We ran r2SCAN on BiU$_{2}$N$_{2}$ (I4/mmm) and found that its number of 6s electrons per bismuth atom in filled states is 1.6, its mean energy of the filled bismuth 6s states measured from the Fermi level is -10.69 eV, its number of 6p electrons per bismuth atom in filled states is 3.4, its mean energy of the filled bismuth 6p states measured from the Fermi level is -2.03 eV, its number of 6d electrons per uranium atom in filled states is 2.0 and its mean energy of the filled uranium 6d states measured from the Fermi level is -3.97 eV.
When Sr$_{3}$Mn$_{4}$Ge$_{4}$ (I-43m) is calculated with r2SCAN, the EFG tensor eigenvalue V$_{zz}$ for Sr is -9.07 ×10²¹ V/m², the quadrupole asymmetry parameter for strontium is 0.05, the size of the Sr NMR quadrupolar coupling C$_{Q}$ is 66.9 MHz, the max. NQR freq. (Sr) is 11.1 MHz, the EFG tensor eigenvalue V$_{zz}$ for Mn is -2.59 ×10²¹ V/m² and the quadrupole asymmetry parameter for manganese is 0.93.